Computed values

crystal & symmetry & case & experiment & theory & remark & surface energy [J/m2] \\
\hline
Sr$_{2}$Ca$_{2}$SiGe (1 0 0) & Pmn2$_{1}$ & t$_{film}$ = 7.4 Å & - & PET-OMAD-S+D3(BJ) (machine-learned potential) & - & 1.02 \\
half-Heusler TaFeSb (1 1 0) & - & t$_{film}$ = 10.5 Å & - & MACE-MPA-0 (machine-learned potential) & - & 1.62 \\
α-Ga$_{2}$O$_{3}$ (0001) & R$\bar{3}$c & t$_{film}$ = 6.8 Å & - & PBE & - & 0.83 \\
K$_{2}$TiF$_{6}$ (10$\bar{1}$0) & P$\bar{3}$m1 & t$_{film}$ = 10.1 Å & - & PET-MAD-S 1.6 (machine-learned potential) & - & 0.28 \\
W$_{4}$Re (0001) & R$\bar{3}$m & t$_{film}$ = 13.6 Å & - & MACE-MPA-0 (machine-learned potential) & - & 3.65 \\
In & Im-3m & (111) surface, 7.7 Å film & In (phase not stated): mean surface energy = 0.674 J/m² (high temperature, printed temperature unit doubtful) & r2SCAN+SOC & - & 0.32 \\
CaF$_{2}$ (1 1 1) & Fm$\bar{3}$m & t$_{film}$ = 18.8 Å & surface energy = 0.45 J/m² (single crystal, (111) face, low temperature, cleavage) & LDA & doubtful: it includes the strain energy of another functional's geometry & 0.59 \\
ZrBeSi (11$\bar{2}$0) & P6$_{3}$/mmc & t$_{film}$ = 3.7 Å & - & PET-OMat-S (machine-learned potential) & - & 2.13 \\